DFT results

crystal; space group; case; method; remark; result
cubic Sr2NaO6I; Fm-3m; -; WC; -; "longitudinal speed of sound in a polycrystal 5.807 km/s; transverse speed of sound in a polycrystal 3.417 km/s; elastic Debye temperature 473.2 K"
Zn3Al2O6; R3m; neutral Al interstitial, 44-atom cell; DFT (r2SCAN); -; "net spin moment of the cell 1 μB; largest spin moment on one atom 0.086 μB"
rhombohedral AgPd4Sc3; R-3m; Ni-for-Pd substitution (next to 3 Ag, 6 Pd and 5 Sc), sublattice concentration 1/16; OFR2; doubtful: it includes the strain energy of another functional's geometry; substitution energy 0.85 eV
tetragonal CuPt2Mo(110) slab; P4/mmm; film thickness 5.8 Å; DFT (r2SCAN); -; density of states within about 0.2 eV of the Fermi level 0.605 states/eV per atom
Pt3Ni4; Immm; (010) surface, 5.4 Å film; DFT (r2SCAN); -; "density of states within about 0.2 eV of the Fermi level 1.092 states/eV per atom; spin polarisation near the Fermi level -69.54 %; largest spin moment on one atom 1.104 μB"
orthorhombic IrTaSi; Pnma; neutral antisite Ir on the Si sublattice, relative to the pure elements, supercell of 24 atoms; BLYP; doubtful: it includes the strain energy of another functional's geometry; formation energy 2.09 eV
orthorhombic K5H4F(100) slab; Immm; film thickness 3.9 Å; r2SCAN+rVV10; -; surface energy 0.37 J/m²
vacancy-ordered double perovskite Cs2TeCl6(111) slab; -; film thickness 12.0 Å; DFT-PBEsol; -; ionization energy 6.03 eV